DFT results

## ZnP2 in Pna2_1, #33, positive charge carriers (holes)
HSE06 with spin–orbit coupling results
Seebeck coefficient at 600 K (doping 1e+18 per cm³): 701 μV/K
Seebeck coefficient at 600 K (doping 1e+19 per cm³): 504 μV/K
Seebeck coefficient at 600 K (doping 1e+20 per cm³): 312 μV/K
Seebeck coefficient at 600 K (doping 1e+21 per cm³): 153 μV/K

## AgAuGa2Te4 in I-4, #82, positive charge carriers (holes)
r2SCAN with spin–orbit coupling results
remark: The undoped crystal's own electrons and holes change the coefficient by 10 μV/K or more up to 10¹⁸ per cm³ at 300 K, up to 10¹⁹ at 600 K and up to 10¹⁹ at 900 K, and the second set's often at heavier doping and lower temperature too. Those values, of which some even have their sign reversed, hang on the gap, and on giving electrons and holes the same relaxation time. r2SCAN usually makes a gap too narrow. HSE06 gives these bands a gap of 0.58 eV
Seebeck coefficient at 600 K (doping 1e+18 per cm³): -17 μV/K
Seebeck coefficient at 600 K (doping 1e+19 per cm³): 277 μV/K
Seebeck coefficient at 600 K (doping 1e+20 per cm³): 155 μV/K
Seebeck coefficient at 600 K (doping 1e+21 per cm³): 63 μV/K

## Tl2Pt2O7 in Fd-3m, #227, conduction electrons
r2SCAN with spin–orbit coupling results
remark: The undoped crystal's own electrons and holes change the coefficient by 10 μV/K or more up to 10¹⁸ per cm³ at 900 K, and the second set's often at heavier doping and lower temperature too. Those values hang on the gap, and on giving electrons and holes the same relaxation time. r2SCAN usually makes a gap too narrow. HSE06 gives these bands a gap of 1.70 eV
Seebeck coefficient at 600 K (doping 1e+18 per cm³): -496 μV/K
Seebeck coefficient at 600 K (doping 1e+19 per cm³): -300 μV/K
Seebeck coefficient at 600 K (doping 1e+20 per cm³): -128 μV/K

## ZnInGaTeS3 in P1, #1, positive charge carriers (holes)
r2SCAN with spin–orbit coupling results
Seebeck coefficient at 600 K (doping 1e+18 per cm³): 692 μV/K
Seebeck coefficient at 600 K (doping 1e+19 per cm³): 494 μV/K
Seebeck coefficient at 600 K (doping 1e+20 per cm³): 301 μV/K
Seebeck coefficient at 600 K (doping 1e+21 per cm³): 129 μV/K

## RuSe2 in Pa-3, #205, conduction electrons
r2SCAN with spin–orbit coupling results
remark: The undoped crystal's own electrons and holes change the coefficient by 10 μV/K or more up to 10¹⁸ per cm³ at 600 K and up to 10¹⁹ at 900 K, and the second set's often at heavier doping and lower temperature too. Those values hang on the gap, and on giving electrons and holes the same relaxation time. r2SCAN usually makes a gap too narrow. HSE06 gives these bands a gap of 1.24 eV
Seebeck coefficient at 600 K (doping 1e+18 per cm³): -326 μV/K
Seebeck coefficient at 600 K (doping 1e+19 per cm³): -244 μV/K
Seebeck coefficient at 600 K (doping 1e+20 per cm³): -92 μV/K

## Hf2Pd2AlBi in I-42d, #122, conduction electrons
r2SCAN with spin–orbit coupling results
remark: The undoped crystal's own electrons and holes change the coefficient by 10 μV/K or more up to 10¹⁹ per cm³ at 600 K and up to 10²⁰ at 900 K, and the second set's often at heavier doping and lower temperature too. Those values hang on the gap, and on giving electrons and holes the same relaxation time. HSE06 gives these bands a gap of 0.56 eV
Seebeck coefficient at 600 K (doping 1e+18 per cm³): -231 μV/K
Seebeck coefficient at 600 K (doping 1e+19 per cm³): -379 μV/K
Seebeck coefficient at 600 K (doping 1e+20 per cm³): -221 μV/K
Seebeck coefficient at 600 K (doping 1e+21 per cm³): -86 μV/K

## γ-Sr2GeSe4, positive charge carriers (holes)
r2SCAN with spin–orbit coupling results
Seebeck coefficient at 600 K (doping 1e+18 per cm³): 701 μV/K
Seebeck coefficient at 600 K (doping 1e+19 per cm³): 503 μV/K
Seebeck coefficient at 600 K (doping 1e+20 per cm³): 308 μV/K
Seebeck coefficient at 600 K (doping 1e+21 per cm³): 125 μV/K

## SiO2 in Cmc2_1, #36, positive charge carriers (holes)
r2SCAN with spin–orbit coupling results
remark: The holes are so heavy that they may hop rather than move in bands, which the calculation assumes
Seebeck coefficient at 600 K (doping 1e+18 per cm³): 771 μV/K
Seebeck coefficient at 600 K (doping 1e+19 per cm³): 573 μV/K
Seebeck coefficient at 600 K (doping 1e+20 per cm³): 374 μV/K
Seebeck coefficient at 600 K (doping 1e+21 per cm³): 177 μV/K

## ruarsite (RuAsS), positive charge carriers (holes)
r2SCAN with spin–orbit coupling results
remark: The undoped crystal's own electrons and holes change the coefficient by 10 μV/K or more up to 10¹⁹ per cm³ at 900 K, and the second set's often at heavier doping and lower temperature too. Those values hang on the gap, and on giving electrons and holes the same relaxation time. r2SCAN usually makes a gap too narrow. HSE06 gives these bands a gap of 1.51 eV
Seebeck coefficient at 600 K (doping 1e+18 per cm³): 772 μV/K
Seebeck coefficient at 600 K (doping 1e+19 per cm³): 574 μV/K
Seebeck coefficient at 600 K (doping 1e+20 per cm³): 377 μV/K
Seebeck coefficient at 600 K (doping 1e+21 per cm³): 186 μV/K

## Cs3CdH5 in I4/mcm, #140, conduction electrons
r2SCAN with spin–orbit coupling results
Seebeck coefficient at 600 K (doping 1e+18 per cm³): -659 μV/K
Seebeck coefficient at 600 K (doping 1e+19 per cm³): -461 μV/K
Seebeck coefficient at 600 K (doping 1e+20 per cm³): -266 μV/K
Seebeck coefficient at 600 K (doping 1e+21 per cm³): -97 μV/K

## Ruddlesden–Popper Nd2Ti2O5S2, positive charge carriers (holes)
r2SCAN with spin–orbit coupling results
remark: The undoped crystal's own electrons and holes change the coefficient by 10 μV/K or more up to 10¹⁸ per cm³ at 900 K, and the second set's often at heavier doping and lower temperature too. Those values hang on the gap, and on giving electrons and holes the same relaxation time. r2SCAN usually makes a gap too narrow. In the DFT code and without spin-orbit coupling, HSE06 gives these bands a gap of 2.02 eV
Seebeck coefficient at 600 K (doping 1e+18 per cm³): 574 μV/K
Seebeck coefficient at 600 K (doping 1e+19 per cm³): 377 μV/K
Seebeck coefficient at 600 K (doping 1e+20 per cm³): 192 μV/K
Seebeck coefficient at 600 K (doping 1e+21 per cm³): 100 μV/K

## UB2O6 in C2/c, #15, conduction electrons
HSE06 with spin–orbit coupling results
remark: The electrons are so heavy that they may hop rather than move in bands, which the calculation assumes
Seebeck coefficient at 600 K (doping 1e+18 per cm³): -952 μV/K
Seebeck coefficient at 600 K (doping 1e+19 per cm³): -754 μV/K
Seebeck coefficient at 600 K (doping 1e+20 per cm³): -555 μV/K
Seebeck coefficient at 600 K (doping 1e+21 per cm³): -356 μV/K

## BaZnOSe in Cmcm, #63, positive charge carriers (holes)
HSE06 with spin–orbit coupling results
Seebeck coefficient at 600 K (doping 1e+18 per cm³): 563 μV/K
Seebeck coefficient at 600 K (doping 1e+19 per cm³): 366 μV/K
Seebeck coefficient at 600 K (doping 1e+20 per cm³): 183 μV/K
Seebeck coefficient at 600 K (doping 1e+21 per cm³): 65 μV/K

## CdC7H2O6·3H2O in P1, #1, conduction electrons
HSE06 with spin–orbit coupling results
remark: The electrons are so heavy that they may hop rather than move in bands, which the calculation assumes
Seebeck coefficient at 600 K (doping 1e+18 per cm³): -771 μV/K
Seebeck coefficient at 600 K (doping 1e+19 per cm³): -573 μV/K
Seebeck coefficient at 600 K (doping 1e+20 per cm³): -375 μV/K
Seebeck coefficient at 600 K (doping 1e+21 per cm³): -175 μV/K

## BaBOF3 in P2_1/c, #14, conduction electrons
HSE06 with spin–orbit coupling results
Seebeck coefficient at 600 K (doping 1e+18 per cm³): -504 μV/K
Seebeck coefficient at 600 K (doping 1e+19 per cm³): -308 μV/K
Seebeck coefficient at 600 K (doping 1e+20 per cm³): -138 μV/K
Seebeck coefficient at 600 K (doping 1e+21 per cm³): -68 μV/K

## Ca2GeO4 in Fddd, #70, conduction electrons
HSE06 with spin–orbit coupling results
Seebeck coefficient at 600 K (doping 1e+18 per cm³): -474 μV/K
Seebeck coefficient at 600 K (doping 1e+19 per cm³): -279 μV/K
Seebeck coefficient at 600 K (doping 1e+20 per cm³): -111 μV/K

## SbAsSe3 in P2_1/m, #11, conduction electrons
r2SCAN with spin–orbit coupling results
remark: The undoped crystal's own electrons and holes change the coefficient by 10 μV/K or more up to 10¹⁹ per cm³ at 600 K and up to 10²⁰ at 900 K, and the second set's often at heavier doping and lower temperature too. Those values hang on the gap, and on giving electrons and holes the same relaxation time. r2SCAN usually makes a gap too narrow. HSE06 gives these bands a gap of 0.54 eV
Seebeck coefficient at 600 K (doping 1e+18 per cm³): -113 μV/K
Seebeck coefficient at 600 K (doping 1e+19 per cm³): -295 μV/K
Seebeck coefficient at 600 K (doping 1e+20 per cm³): -216 μV/K
Seebeck coefficient at 600 K (doping 1e+21 per cm³): -104 μV/K

## SrCuP in P6_3/mmc, #194, positive charge carriers (holes)
HSE06 with spin–orbit coupling results
Seebeck coefficient at 600 K (doping 1e+18 per cm³): 212 μV/K
Seebeck coefficient at 600 K (doping 1e+19 per cm³): 282 μV/K
Seebeck coefficient at 600 K (doping 1e+20 per cm³): 126 μV/K

## Sr4CaTe5 in I4/mmm, #139, positive charge carriers (holes)
HSE06 with spin–orbit coupling results
Seebeck coefficient at 600 K (doping 1e+18 per cm³): 544 μV/K
Seebeck coefficient at 600 K (doping 1e+19 per cm³): 347 μV/K
Seebeck coefficient at 600 K (doping 1e+20 per cm³): 162 μV/K
Seebeck coefficient at 600 K (doping 1e+21 per cm³): 50 μV/K

## Ba3Si2B6O16 in P-1, #2, positive charge carriers (holes)
HSE06 with spin–orbit coupling results
remark: The holes are so heavy that they may hop rather than move in bands, which the calculation assumes
Seebeck coefficient at 600 K (doping 1e+18 per cm³): 810 μV/K
Seebeck coefficient at 600 K (doping 1e+19 per cm³): 611 μV/K
Seebeck coefficient at 600 K (doping 1e+20 per cm³): 413 μV/K
Seebeck coefficient at 600 K (doping 1e+21 per cm³): 214 μV/K

## CuScZrSe4 in Imma, holes
HSE06 with spin–orbit coupling results
Seebeck coefficient at 600 K (doping 1e+18 per cm³): 156 μV/K
Seebeck coefficient at 600 K (doping 1e+19 per cm³): 323 μV/K
Seebeck coefficient at 600 K (doping 1e+20 per cm³): 163 μV/K
Seebeck coefficient at 600 K (doping 1e+21 per cm³): 62 μV/K

## ScAl2CON in R-3m, #166, positive charge carriers (holes)
r2SCAN with spin–orbit coupling results
remark: The undoped crystal's own electrons and holes change the coefficient by 10 μV/K or more up to 10¹⁹ per cm³ at 600 K and up to 10²⁰ at 900 K, and the second set's often at heavier doping and lower temperature too. Those values hang on the gap, and on giving electrons and holes the same relaxation time. r2SCAN usually makes a gap too narrow. HSE06 gives these bands a gap of 1.08 eV
Seebeck coefficient at 600 K (doping 1e+18 per cm³): 260 μV/K
Seebeck coefficient at 600 K (doping 1e+19 per cm³): 343 μV/K
Seebeck coefficient at 600 K (doping 1e+20 per cm³): 183 μV/K
Seebeck coefficient at 600 K (doping 1e+21 per cm³): 30 μV/K

## CuAlTeSe in I2_12_12_1, #24, conduction electrons
HSE06 with spin–orbit coupling results
Seebeck coefficient at 600 K (doping 1e+18 per cm³): -375 μV/K
Seebeck coefficient at 600 K (doping 1e+19 per cm³): -190 μV/K
Seebeck coefficient at 600 K (doping 1e+20 per cm³): -66 μV/K

## Na2PtF6 in P321, holes
r2SCAN with spin–orbit coupling results
remark: The holes are so heavy that they may hop rather than move in bands, which the calculation assumes
Seebeck coefficient at 600 K (doping 1e+18 per cm³): 811 μV/K
Seebeck coefficient at 600 K (doping 1e+19 per cm³): 612 μV/K
Seebeck coefficient at 600 K (doping 1e+20 per cm³): 413 μV/K
Seebeck coefficient at 600 K (doping 1e+21 per cm³): 209 μV/K